We ran DFT (r2SCAN) on Na3Y2SbO4 [P-3m1] and found that its density is 4.40 g/cm³, its energy above competing phases is 56 meV/atom, its cohesive energy is 5.01 eV/atom and its states at Fermi level is 0.04 per eV per atom.
We ran vdW-DF-cx on Sb₂OSe₂ [P2₁/m, monoclinic] and found that its formation energy is -0.6 eV/atom.
When Li₂BaSi₃ [P6/mmm, hexagonal] is calculated with DFT (r2SCAN), the volume is 19 Å³/atom.
When TiPtZn2 [F-43m] is calculated with r2SCAN with the coupling to phonons, the Sommerfeld coefficient γ in r2SCAN is 7.74 mJ/(mol K²).
We ran DFT (r2SCAN) on ZnSeO₄ [I-4, tetragonal] and found that its net magnetic moment is 0.0 μB/atom.
When Sr₃CdZn₅O₉ [Cc, monoclinic] is calculated with DFT (r2SCAN), the density is 5.33 g/cm³, the energy above competing phases is 37 meV/atom and the cohesive energy is 4.20 eV/atom.
When CrOsAs₄ [P2/m, monoclinic] is calculated with DFT (r2SCAN), the volume is 17 Å³/atom.
We ran DFT (PBE) on Li₃TaS₄ [Pmmm, orthorhombic] and found that its volume is 18 Å³/atom.
We ran DFT (r2SCAN) on demicheleite-(Cl) (BiSCl) [Pnma, orthorhombic] and found that its electronic permittivity is 6.71.
We ran DFT (r2SCAN) on Sr₇W₄O₁₉ [C2/m, monoclinic] and found that its volume is 13 Å³/atom.
We ran r2SCAN with independent particles and HSE06's gap, where absorption reaches 1 per μm on SbPSe3 [P3] (gap: HSE06, wavelength: 589, thickness: 50) (remark: by direct transitions alone, 0.11 eV above the indirect gap) and found that its photon energy at which absorption reaches 1 per μm is 1.48 eV.
We ran DFT (r2SCAN) on NiCu₅Al₆ [P-3m1, trigonal] and found that its density is 5.88 g/cm³, its energy above competing phases is 50 meV/atom, its cohesive energy is 4.08 eV/atom and its states at Fermi level is 0.22 per eV per atom.